Computed values

Formula, Case, Method, Remark, O K-edge XAS peak cross-section (1st of 2 peaks) [Mb], O K-edge XAS intensity at the top of peak 2 of 2 (as a cross section) [Mb]
amorphous In-Ga oxide (In:Ga = 1:2), "O atom (neighbours Ga at 1.86 Å (which has 5 O), Ga at 1.89 Å (6 O), Ga at 1.94 Å (5 O)), defect-free, quenched sample 2, 1 eV broadening, energy scale calibrated to ZnO's measured peak", r2SCAN with half a core hole, not checked against measurements; a learned potential made the glass, 1.08, 1.32
a-InZnO (In:Zn = 1:5), "O atom (neighbours Zn at 1.91 Å (which has 4 O), Zn at 1.96 Å (3 O), Zn at 2.03 Å (4 O), In at 2.16 Å (5 O); 2.51 Å from the defect) at an O vacancy (charge 0; the missing O was bonded to 1 In and 3 Zn; nearest metals Zn at 1.7 Å, Zn at 1.7 Å, Zn at 1.7 Å, In at 2.5 Å and In at 3.4 Å), 1 eV broadening, energy scale calibrated to ZnO's measured peak", LAK with a full core hole on r2SCAN geometries, not checked against measurements; a learned potential made the glass, 0.91, 0.99